EAM (force field) gives the Fe-Co-Pd compound FeCoPd2 (Pmmm) an isotropic shear modulus μ (Hill approximation) of 59.01 GPa, a Hill Young's modulus EH of 160.1 GPa, a Poisson's ratio (Voigt–Reuss–Hill average) of 0.356, a longitudinal wave speed cL in a polycrystal of 5.076 km/s, a shear sound speed (polycrystalline) of 2.397 km/s and a Debye temperature (elastic) of 339.4 K.

PET-OMat-S (machine-learned potential) gives the In-Ag-Au-Sn compound In2AgAu3Sn3 (P3m1) an isotropic shear modulus μ (Hill approximation) of 12.79 GPa, a Hill Young's modulus EH of 35.80 GPa, a c11 of 78.58 GPa, a c12 of 50.91 GPa, a c13 of 48.82 GPa and a c33 of 82.08 GPa.

MACE-MPA-0 (machine-learned potential) gives the nickel molybdenum antimonide NiMoSb2 (P6_3/mmc) an isotropic shear modulus μ (Hill approximation) of 66.94 GPa, a Hill Young's modulus EH of 172.5 GPa, a c11 of 192.0 GPa, a c12 of 96.78 GPa, a c13 of 105.6 GPa and a c33 of 230.9 GPa.

PBEsol predicts that the cesium zinc bismuth phosphide Cs2Zn2BiP (P-6m2) has an isotropic shear modulus μ (Hill approximation) of 15.63 GPa, a Hill Young's modulus EH of 39.49 GPa, a c11 of 62.79 GPa, a c12 of 30.66 GPa, a c13 of 8.48 GPa and a c33 of 42.30 GPa.

PET-OMat-S (machine-learned potential) gives the Fe-Co-Ni compound Fe2CoNi4 (Imm2) an isotropic shear modulus μ (Hill approximation) of 79.01 GPa, a Hill Young's modulus EH of 206.1 GPa, a Poisson's ratio (Voigt–Reuss–Hill average) of 0.304, a longitudinal wave speed cL in a polycrystal of 5.679 km/s, a shear sound speed (polycrystalline) of 3.014 km/s and a Debye temperature (elastic) of 450.1 K.

r2SCAN predicts that the cesium actinium sulfide CsAcS2 (P6_3/mmc) has an isotropic shear modulus μ (Hill approximation) of 19.26 GPa, a Hill Young's modulus EH of 49.03 GPa, a c11 of 67.40 GPa, a c12 of 25.34 GPa and a c13 of 20.66 GPa.

PET-MAD-S 1.6 (machine-learned potential) gives the Sc-Ru-Pt compound Sc2RuPt (Fm-3m) an isotropic shear modulus μ (Hill approximation) of 55.51 GPa, a Hill Young's modulus EH of 147.1 GPa, a c11 of 198.3 GPa, a c12 of 111.3 GPa, a c44 of 65.34 GPa and a Poisson's ratio (Voigt–Reuss–Hill average) of 0.325.

PET-OMat-S (machine-learned potential) predicts that Ta4SiC2P (P-6m2) has an isotropic shear modulus μ (Hill approximation) of 117.1 GPa, a Hill Young's modulus EH of 297.7 GPa, a c11 of 329.1 GPa, a c12 of 110.1 GPa, a c13 of 187.3 GPa and a c33 of 344.0 GPa.

PET-OMat-S+D3(BJ) (machine-learned potential) gives In3Se2S (P3m1) (at 3 GPa) an isotropic shear modulus μ (Hill approximation) of 22.50 GPa, a Hill Young's modulus EH of 58.34 GPa, a c11 of 82.43 GPa, a c12 of 36.26 GPa, a c13 of 29.35 GPa and a c33 of 76.53 GPa.

r2SCAN gives the Nb-Ta-Co-Ir compound NbTaCo3Ir (R3m) (remark: doubtful) an isotropic shear modulus μ (Hill approximation) of 103.8 GPa, a Hill Young's modulus EH of 270.7 GPa, a c11 of 401.5 GPa, a c12 of 179.9 GPa, a c13 of 162.2 GPa and a c33 of 289.2 GPa.

PET-OMat-S (machine-learned potential) gives the indium manganese vanadium fluoride InMnVF6 (P-31c) an isotropic shear modulus μ (Hill approximation) of 13.32 GPa, a Hill Young's modulus EH of 34.94 GPa, a maximum zone-centre vibrational frequency of the computational cell of 527.3 cm-1, an energy relative to the ordered P312 structure of -0.127 meV/atom, a Poisson's ratio (Voigt–Reuss–Hill average) of 0.312 and a longitudinal wave speed cL in a polycrystal of 3.734 km/s.

MACE-MPA-0 (machine-learned potential) gives Ni2CuAl3 (P3m1) an isotropic shear modulus μ (Hill approximation) of 45.46 GPa, a Hill Young's modulus EH of 121.2 GPa, a c11 of 163.1 GPa, a c12 of 90.50 GPa, a c13 of 82.87 GPa and a c33 of 273.0 GPa.

PET-OMat-S (machine-learned potential) predicts that CoPd3 (P63/mmc) has an isotropic shear modulus μ (Hill approximation) of 48.35 GPa, a Hill Young's modulus EH of 131.9 GPa, a c11 of 237.5 GPa, a c12 of 142.1 GPa, a c13 of 105.2 GPa and a c33 of 277.7 GPa.

MACE-MPA-0 (machine-learned potential) predicts that the Y-Pt compound Y5Pt4 (C2/m) has an isotropic shear modulus μ (Hill approximation) of 27.08 GPa, a Hill Young's modulus EH of 72.75 GPa, a Poisson's ratio (Voigt–Reuss–Hill average) of 0.343, a longitudinal wave speed cL in a polycrystal of 3.508 km/s, a shear sound speed (polycrystalline) of 1.714 km/s and a Debye temperature (elastic) of 197.3 K.

MACE-MPA-0 (machine-learned potential) predicts that the nickel gold antimonide Ni5Au2Sb (I4/mmm) (on the lattice of Ni5Mn2Sb) has an isotropic shear modulus μ (Hill approximation) of 76.84 GPa, a Hill Young's modulus EH of 211.1 GPa, a c11 of 356.1 GPa, a c12 of 255.6 GPa, a c13 of 249.1 GPa and a c33 of 300.4 GPa.

SevenNet-l3i5 (machine-learned potential) gives Ti5NbCo6 (Immm) (remark: doubtful: it relaxed to a cell whose proportions differ from the given one's by over 8%) an isotropic shear modulus μ (Hill approximation) of 30.07 GPa, a Hill Young's modulus EH of 85.22 GPa, a Poisson's ratio (Voigt–Reuss–Hill average) of 0.417, a longitudinal wave speed cL in a polycrystal of 5.458 km/s, a shear sound speed (polycrystalline) of 2.062 km/s and a Debye temperature (elastic) of 293.1 K.